Simulation summary

| Crystal | Space group | System | Theory | Remark | Volume [Å³/atom] |
|---|---|---|---|---|---|
| Na2CaHfTe4 | P2/m | -1.6% biaxial strain in the (001) plane | PET-OMAD-S (machine-learned potential) | - | 29 |
| SiSSe | Ima2, orthorhombic | (010) in-plane biaxial strain of +1% | r2SCAN+D3(BJ) | - | 27 |
| Pt3S2O2Te2 | Cm | - | HSE06 | doubtful: it relaxed to a cell whose proportions differ from the given one's by over 8% | 19 |
| CaPdNiP2 | I-4m2, tetragonal | uniaxial strain ε = +1.2% along [001] | r2SCAN | - | 15 |
| 3R-molybdenum(IV) selenide | R3m, rhombohedral | uniaxial strain ε = -0.8% along [0001] | rev-vdW-DF2 | - | 20 |
| Ba2HfZrO6 | Fm-3m | - | MS1 | - | 15 |
| Ti3SSe3Te2 | P3m1, trigonal | - | BEEF-vdW | - | 25 |
| MgCd4S5 | R3m, rhombohedral | (11-20) in-plane biaxial strain of -2.4% | PBEsol | - | 24 |
| half-Heusler YPdSb | - | (001) in-plane biaxial strain of -3.6% | PBEsol | - | 22 |
| HfReSn2S8 | C2/m, monoclinic | - | PET-MAD-S 1.6 (machine-learned potential) | - | 23 |
| In2Al2NSb3 | Amm2 | - | LDA | - | 27 |
| PbB2ZrSO5 | P1, triclinic | - | PBEsol | - | 14 |